First-principles data

Compound  Symmetry  Theory  Electron effective mass [m_e]
rhombohedral LuNaTe2  R-3m  DFT (PBEsol)  0.41
α-cristobalite germanium(IV) oxide  P4_12_12  DFT (PBEsol)  0.45